First-principles data

With HSE06 hybrid DFT, we obtain for the (100) surface of HfTiNi2 [P21/m] (14.2 Å film) a computed bandgap of 0.0 eV.

With HSE06 hybrid DFT, we obtain for a ScAuZnAl(110) slab [#216] (4.5 Å thick layer) a computed bandgap of 0.0 eV.

Calculations on In6AlGa3P10 [#5] with RS-DDH yield a computed bandgap of 1.7 eV.

Calculations on a LaRu2GeSi(100) slab [#107] (8.5 Å thick layer) with optPBE-vdW yield a computed bandgap of 0.0 eV.